Simulation summary

Compound	Symmetry	Case	Functional	Remark	Result	measured
otherwise H-covered Si(001)-2×1 with its in-plane lattice constant strained by −1.5%	-	reaction Cl* + H* → HCl(g) (recombinative desorption; both atoms leave one Si atom) with both atoms from the first of two neighbouring top atoms that aren't dimerised (SiH-Cl and SiH-H), A = 2.29 nm² per surface cell	RPBE//r2SCAN+rVV10	r2SCAN+rVV10 missed its lab check on barriers	activation barrier 2.27 eV; reverse barrier (from the adsorbed products) 0.52 eV	-
monoclinic (P21/c) HfO2 with Sc on 3.12% of cation sites and F on 1.56% of anion sites	-	zero external stress, random alloy modelled by one Hf31ScO63F SQS	PBEsol	-	mean static permittivity (at fixed strain) 18.0; lowest principal static permittivity (at fixed strain) 14.9; middle principal static permittivity (at fixed strain) 18.7; highest principal static permittivity (at fixed strain) 20.5	-
wurtzite beryllium monoxide	P63mc, hexagonal	Ti at the Be position (Ti_Be)	DD-RSH-CAM	less sure for a partly filled d or f shell; the host's gap may be too wide; this method missed its lab check	transition level above valence band (+2/+1) 4.29 eV; transition level below conduction band (+2/+1) 7.39 eV; transition level above valence band (+1/0) 6.69 eV; transition level below conduction band (+1/0) 4.99 eV; transition level above valence band (0/-1) 9.92 eV; transition level below conduction band (0/-1) 1.75 eV	-
water-induced Ge–H bond rupture in Ge(SiH3)2F–H, a cluster model for SiGe, in aqueous solution	-	+3 explicit H2O, pure H2O, associative	PBE0-D3(BJ)/SMD//B3LYP-D4	this method missed its lab check	Gibbs energy of the reactant complex relative to the separated reactants (25 °C) 17.9 kJ/mol; Gibbs energy of the intermediate relative to the separated reactants (adduct, 25 °C) 19.1 kJ/mol; Gibbs energy of the second transition state relative to the separated reactants (Ge-H breaks and 4 H transfers, 25 °C) 121.9 kJ/mol; Gibbs energy of the product complex relative to the separated reactants (25 °C) 8.0 kJ/mol	-
3R-like MoSi2N4 homobilayer with the stacking sequence AbBcBbA BcCaCcB	-	notation starts at the bottom, capitals mark anions, subject to a perpendicular field D/ε0, positive when directed upward, structure kept fixed, step is the potential change from the lower vacuum to the upper, net of the bare applied-field drop	HSE06 on r2SCAN+rVV10 geometries	not checked against measurements	electrostatic potential step at -2 V/nm -2917.0 mV; electrostatic potential step at 0 V/nm 125.6 mV; electrostatic potential step at 2 V/nm 3168.1 mV	-
Ag	Fm-3m	Ni on Ag's site at the coherent twin boundary on (111)	r2SCAN	this method missed its lab check	change in the fault energy per 1% of sites (estimated for a dilute random solution) 0.7 mJ/m²	-
hydroxylated (-111) surface of monoclinic HfO2 with 2.3 terminal and 2.3 bridging OH groups per nm²	-	C atom (bonded to H, O and C, and to O of the surface) of intact adsorbed butanal, θ = 0.76 nm⁻²	HSE06 ΔSCF on r2SCAN+rVV10 geometries	its lab check passed, but had no case like this; a bond of the surface opens	core-level C 1s binding energy (from the vacuum level of the adsorbate-free surface, calibrated to one measured line) 292.35 eV	-
a-InGaZnO (In:Ga:Zn = 1:3:2)	-	O atom (bonded to 3 In and 1 Zn; 3.94 Å from the defect) at interstitial H (charge -1; as a hydroxyl; nearest metals Zn at 2.4 Å, Zn at 2.5 Å, Zn at 2.8 Å, In at 2.9 Å and Ga at 2.9 Å)	r2SCAN	such values missed their lab check; a learned potential made the glass; metals trap two of the electrons, and in HSE06 such forms are almost never as stable as charge +1	quadrupole coupling C_Q of ¹⁷O 3.06 MHz; field-gradient asymmetry η 0.30	-
am-Ga2O3	-	O atom (bonded to 3 Ga; 2.91 Å from the defect) at an O vacancy holding one H (charge +1; as H on metal; the missing O was bonded to 3 Ga; nearest metals Ga at 1.7 Å, Ga at 2.0 Å, Ga at 2.0 Å, Ga at 2.9 Å and Ga at 3.1 Å)	HSE06 on r2SCAN geometries	such values missed their lab check; a learned potential made the glass	quadrupole coupling C_Q of ¹⁷O 5.67 MHz	-
bare W(110)	-	reaction Hf(NMe2)4 → C8H23HfN4* + H* (by C-H scission; Hf(NMe2)4 = tetrakis(dimethylamido)hafnium) at a full inhibitor layer of acetic acid (bound by AcOH → C2H3O2* + ½ H2; 7.4 per nm²), less one molecule per cell,, 1.48 nm² cell, gas at 10 Pa	transition-state theory on optB88-vdW//r2SCAN+rVV10	not checked against measurements; a product has no bond to the surface, and might desorb; assumes that the H is carried off; with estimated vibrations	log10 of the net rate per site in s⁻¹, ignoring competing reactions (150 °C) -23.9; log10 of the net rate per site in s⁻¹, ignoring competing reactions (250 °C) -20.7; log10 of the net rate per site in s⁻¹, ignoring competing reactions (350 °C) -18.4	-
methylated amorphous SiO2 with 2.8 Si-CH3/nm² and 1.4 OH/nm² (model of SiOCH)	-	reaction [C4H11O3Si]* + Ru(tmm)(CO)3 → [C4H11O3Si]Ru(tmm)(CO)2* + CO (Ru(tmm)(CO)3 = tricarbonyl(trimethylenemethane)ruthenium) at a full inhibitor layer of butyltrihydroxysilane (bound by Si(nBu)(OH)3 → SiC4H11O3* + H*; 2.8 per nm²), less one molecule per cell,, 1.45 nm² supercell, gas pressure 10 Pa	transition-state theory on ωB97M-V//r2SCAN+rVV10	not checked against measurements; an unconfirmed saddle; one patch of a glass that a learned potential made; the slab may have a lower form; with estimated vibrations	log10 of the net rate per site in s⁻¹, ignoring competing reactions (150 °C) -14.3; log10 of the net rate per site in s⁻¹, ignoring competing reactions (250 °C) -11.7; log10 of the net rate per site in s⁻¹, ignoring competing reactions (350 °C) -9.9	-
α-germanium	-	S–vacancy pair (S_Ge–v_Ge), at the measured lattice, charge -2, atom: Ge with 4 Ge at 2.50 to 3.11 Å, 2.0 Å from the defect	r2SCAN	-	Bader charge of Ge (ground state) 0.08 e; change in the Bader charge of Ge (from the perfect crystal) 0.08 e	-
CdPd5As	P4/mmm, tetragonal	r2SCAN-relaxed structure	HSE06	-	product ρλ of resistivity and mean free path (constant mean free path, along a) 17.1 ×10⁻¹⁶ Ω m²; product ρλ of resistivity and mean free path (constant mean free path, along c) 13.9 ×10⁻¹⁶ Ω m²; product ρλ of resistivity and mean free path (constant mean free path, from the conductivity's mean over directions) 15.9 ×10⁻¹⁶ Ω m²	-
lone W ad-atom directly on InP(110), with no layer in between	-	-	rev-vdW-DF2	the same calculation in r2SCAN+rVV10 missed its lab check on metal adatoms; the adatom is metastable, as it's lower once it enters or rearranges the surface; it lies within the top layers, so is no ordinary adatom	adsorption energy from the free atom (negative if bound) -5.164 eV	-
AlCl3 adsorbed on amorphous Si3N4 with 4.3 F and 4.3 NH per nm²	-	coverage 0.86 per nm², intact	r2SCAN+rVV10	not checked against measurements; one small patch, and a learned potential made the glass; the surface is metastable, as it has a lower form	adsorption energy (against half a free Al2Cl6 molecule) -1.03 eV	-
Nb–Pd pair (neutral atoms, isolated)	-	lowest-energy state found, classical scattering from the repulsive branch, Nb incident on Pd at rest, as a function of laboratory energy	scalar-relativistic r2SCAN	not checked against measurements	nuclear stopping cross section (at 187 eV) 426 eV Å²; nuclear stopping cross section (at 562 eV) 849 eV Å²; nuclear stopping cross section (at 1873 eV) 1660 eV Å²; nuclear stopping cross section (at 5619 eV) 2670 eV Å²	-
Al(CH3)2_ads + RhCl(CO)2_ads → Al(CH3)2Cl_ads + Rh(CO)2_ads over Rh(211)	-	-	optB88-vdW//rev-vdW-DF2	the same calculation in rev-vdW-DF2 missed its lab check; the barrier may be far too high, as the path may not begin at the reactant's lowest pose; only an estimate, as no saddle converged; further bonds break past the saddle	activation barrier from the separately adsorbed reactants 1.29 eV	-
adsorbed C2H4 on ε-TaN(10-11) (N termination)	-	-	rev-vdW-DF2	this method missed its lab check on binding energies	harmonic free energy of adsorption at 10 Pa (200 °C) -0.85 eV; harmonic free energy of adsorption at 10 Pa (300 °C) -0.60 eV; harmonic free energy of adsorption at 10 Pa (400 °C) -0.35 eV	-
zincblende SiGe	F-43m, cubic	interstitial Fe atom (Fe_i), an ordered alloy, charge 0, spin 1, about Td symmetry, nucleus: Fe with 4 Si at 2.41 to 2.42 Å and 6 Ge at 2.80 to 2.81 Å, part of the defect and with the most spin	HSE06	transition-metal guests' couplings missed their lab check; the orbital term is left out, and may be large	isotropic ⁵⁷Fe hyperfine coupling a -21.3 MHz; axial ⁵⁷Fe hyperfine coupling b (A∥ = a + 2b) 0.00 MHz	-
surface reaction SiBr2I(a) → SiBrI(a) + Br(a) on the Si termination of hexagonal MoSi2(10-11)	-	-	rev-vdW-DF2	not checked against measurements; the surface itself rearranges	reaction energy (each species adsorbed separately) -0.83 eV	-
aqueous oxidation of the Si-Si bond of SiH-Si under the dimer of a nine-atom cage cut from Si(100) and capped with H (a cluster model of silicon) by H2O2	-	etchant conc. 1 M, 3 added explicit waters, alternate to the lowest path located, single-step oxidation mechanism	ωB97M-V/C-PCM//B3LYP-D4	this method missed its lab check	Gibbs energy barrier at 25 °C (largest rise from the reactants or any minimum reached first) 139.7 kJ/mol	-
crystalline Co	P63/mmc	etch reaction Co(s) + 2 Hacac(g) → Co(acac)2(g) + H2(g)	rev-vdW-DF2//r2SCAN+rVV10	only r2SCAN+rVV10 has a lab check's verdict; another spin state is close in energy	overall reaction energy per atom removed 1.15 eV	-
aqueous oxidation of the Si-Si bond of Si(SiH3)(CH3)(OH)-SiH3 (a cluster model of silicon with carbon) by peracetic acid	-	explicit solvation by 3 extra waters, 1 molar etchant, oxidation in more than one elementary step	PBE0-D3(BJ)/SMD//B3LYP-D4	this method missed its lab check; the change with temperature is unreliable	log10 of the Eyring rate per bond in s⁻¹ (80 °C, 1 mol/L of etchant) -3.7	-
homogeneous gas-phase silylation step PtCl2(CO)2 + SiH2Cl2 → Pt(SiHCl2)Cl(CO)2 + HCl	-	-	transition-state theory with Eckart tunneling on ωB97M-V//ωB97X-D3(BJ)	not checked against measurements; a lower saddle may exist	log10 of the rate constant in cm³ molecule⁻¹ s⁻¹ (100 °C, high-pressure limit) -31.4; log10 of the rate constant in cm³ molecule⁻¹ s⁻¹ (200 °C, high-pressure limit) -27.9; log10 of the rate constant in cm³ molecule⁻¹ s⁻¹ (300 °C, high-pressure limit) -25.7; log10 of the rate constant in cm³ molecule⁻¹ s⁻¹ (400 °C, high-pressure limit) -24.1	-
3C-SiC	F-43m	N migration by the vacancy mechanism, path: the lowest for long-range travel, on C's site, paired with a vacancy of C, charge +2	r2SCAN	the pair may not be bound; not checked against measurements	migration barrier 4.51 eV	-
reaction Ru(acac)(CO)2* → Ru(CO)2* + acac* on Ru/Si-terminated CsCl-type RuSi(110)	-	acac: acetylacetonate	RPBE//rev-vdW-DF2	this method puts whole depositions too far uphill	reaction energy (each species adsorbed separately) 0.26 eV	-
cleavage of the Ir(CO)2–CO bond in gas-phase Ir(CO)3	-	-	PBE0-D3(BJ)//ωB97X-D3(BJ)	not checked against measurements	bond dissociation energy at 0 K 1.63 eV	-
InGaZnO4 (amorphous, bare surface)	-	C atom (bonded to 3 H and N; one of 6 alike) of intact adsorbed SiH(NMe2)3, θ = 0.86 nm⁻²	HSE06 ΔSCF on r2SCAN+rVV10 geometries	its lab check passed, but had no case like this; one small patch, and a learned potential made the glass; at best metastable, as a reacted form is lower; a bond of the surface opens	core-level C 1s binding energy (from the vacuum level of the adsorbate-free surface, calibrated to one measured line) 291.48 eV	-
substitutional OH on the Te site in a freestanding 2H-MoTe2 monolayer	-	-	r2SCAN+rVV10	the same atoms are lower as another defect; such values missed their lab check	transition level above valence band (+1/0) 0.73 eV; transition level below conduction band (+1/0) 0.44 eV; transition level relative to the vacuum level (+1/0) -4.34 eV; transition level above valence band (0/-1) 1.19 eV; transition level below conduction band (0/-1) -0.02 eV; transition level relative to the vacuum level (0/-1) -3.89 eV	-
a-InGaZnO (In:Ga:Zn = 1:2:1)	-	Ga atom (neighbours O at 1.82, 1.87, 1.89 and 1.89 Å; nearest metal Zn at 2.79 Å; 3.69 Å from the defect) at interstitial H (charge 0; as H on metal; nearest metals Zn at 1.6 Å, Ga at 2.6 Å, Zn at 3.2 Å, Ga at 3.4 Å and In at 3.4 Å)	r2SCAN	a learned potential made the glass; the structure isn't a minimum in HSE06; this form is never the stable one in HSE06	net s spin on the atom (in its PAW sphere) -0.002 electrons; net p spin on the atom (in its PAW sphere) -0.001 electrons; net d spin on the atom (in its PAW sphere) 0.002 electrons	-
rocksalt vanadium(IV) carbide	Fm-3m, cubic	-	RPBE//rev-vdW-DF2	not checked against measurements	energy of formation -0.41 eV/atom	formation enthalpy -0.523 eV/atom (298 K)
a-Al2O3 (7.2 OH/nm²)	-	band of the rock of CH3 bonded to Si (mixed with the antisymmetric Si-C stretch of CH3 bonded to Si; the lower in wavenumber of 2 such; 2 modes per cell) at the reacting site after the step O-H* + SiMe3(NMe2) → O-SiMe3* + HNMe2, in-plane cell area of 1.1 nm²	r2SCAN+rVV10	one small patch, and a learned potential made the glass; the product may have lower forms	share of the named motion in the band 73 %	-